{"compound": "gaseous (SiMeCl2)2⁺", "system": "doublet, cation of: 1,1,2,2-tetrachloro-1,2-dimethyldisilane", "method": "ωB97X-D3(BJ)", "C–H bond length [Å]": 1.100, "Si–C bond length [Å]": 1.831, "Si–Cl bond length [Å]": 1.999, "d(Si–Si) [Å]": 2.586}
{"compound": "gaseous CH3CO", "system": "name: acetyl radical", "method": "ωB97X-D3(BJ)", "C–H bond length [Å]": 1.092, "d(C–C) [Å]": 1.512, "C–O bond length [Å]": 1.178}